Within DFT-PBEsol, substitutional In on the Al site (In_Al) in triclinic Ag5Al2 [P-1, triclinic] (1 in 8) is found to have a near-Fermi-level density of states (DOS, window half-width ≈ 0.4 eV) of 0.275 states/eV per atom.